Simulation summary

r2SCAN+U gives Mg14TiVO16 in P4/mmm a c-axis hole effective mass of 12 m₀.
r2SCAN gives Cs2K2B10O17 in C2/c a c-axis hole effective mass of 2.0 m₀, a hole effective mass along b of 7.0 m₀ and an effective hole mass m_h along the reciprocal axis a* of 26 m₀.
r2SCAN gives CsRu(AsO4)2 in P-3 a basal-plane hole effective mass of 5.0 m₀.
r2SCAN+rVV10 predicts that AuSCl in P-1 has a hole effective mass at 16° from the b axis of 1.1 m₀, a hole effective mass m_h* at 21° from the (001) normal of 3.5 m₀ and a hole effective mass at 21° from [10−1] of 4.5 m₀.
r2SCAN+rVV10 predicts that C16H12I2N4 in P21/c has an effective hole mass along a direction tilted 5° from the c axis of 0.86 m₀ and a m_h at 5° to the (100) plane normal of 9.2 m₀.
r2SCAN+rVV10 gives CaC2S2O6F6 in R-3 a basal-plane hole effective mass of 6.2 m₀.
r2SCAN+U predicts that NiAsO4·H2O in C2/c has a [10−1] hole mass of 1.9 m₀, a hole effective mass along b of 4.2 m₀ and a hole effective mass at 3° from [101] of 4.3 m₀.
r2SCAN+U gives CoGe(BO3)2 in R-3 a basal-plane hole effective mass of 7.8 m₀ and a c-axis hole effective mass of 29 m₀.